Computed values

| formula | system | theory | remark | defect transition level (+2/+1) above EV of InAs [eV] | defect transition level (+2/0) above EV of InAs [eV] | defect transition level (+1/0) above EV of InAs [eV] |
|---|---|---|---|---|---|---|
| near-interface As_In in a HfO2/InAs(001) stack with an In-terminated InAs surface | InAs side of interface 2 between the lower cation-terminated InAs(001) surface and HfO2, depth 0.9 Å, site bonded to 2 As and 2 O | r2SCAN | one site in one model; one charge is only metastable; the same calculation in HSE06 missed its lab check | 0.54 | 0.37 | 0.20 |